Formula & System & Method & Remark & Lattice constant a [Å] & Lattice parameter c [Å] \\
\hline
Sc-doped wurtzite GaN with Sc on 25% of cation sites & film orientation (0001), -1% biaxial strain, Ga36Sc12N48 simulation cell, one quasi-random structure & DFT (LDA) & not checked against measurements & 3.206 & 5.195 \\